Crystal; Space group; Method; Result
C₆H₉ClCuN₂O₄; P-1, No. 2; r²SCAN+rVV10; "C45 -1.0 GPa; C46 9.7 GPa; C56 2.2 GPa"
AgRhF₆; P-1, No. 2; r²SCAN shifted to the HSE06 gap; "calculated absorption onset energy minus bandgap 0.05 eV; optical absorption edge at 10 μm⁻¹ (direct transitions only) 1.62 eV; direct absorption coefficient at 589 nm 81 per μm; photovoltaic efficiency limit of a 0.5 μm film from direct optical transitions 29.2 %"
Ba₂Sr₆RhPt; Fm-3m, No. 225; DFT-r2SCAN; "Ba 5d projected DOS at the Fermi level (states/eV per Ba atom) 0.80; Sr 4d projected DOS at the Fermi level (states/eV per Sr atom) 0.49; Rh 4d projected DOS at the Fermi level (states/eV per Rh atom) 0.18; Pt 5d projected DOS at the Fermi level (states/eV per Pt atom) 0.067"
Ti₁₀Sb₆P; P-31m, No. 162; DFT-r2SCAN; "mean Ti Bader volume 12.0 Å3; mean Sb Bader volume 27.7 Å3; mean P Bader volume 21.5 Å3"